[r²SCAN] glassy InGaZnO4, O atom (bonded to 1 Ga and 2 Zn; 3.12 Å from the defect) at interstitial H (charge -1; as H on metal; nearest metals Ga at 1.6 Å, Ga at 2.1 Å, Zn at 3.3 Å, In at 3.3 Å and Ga at 3.3 Å) (remark: such values missed their lab check; a learned potential made the glass; usually not the lowest form at this charge): NQCC C_Q for ¹⁷O = 4.92 MHz, EFG tensor asymmetry = 0.18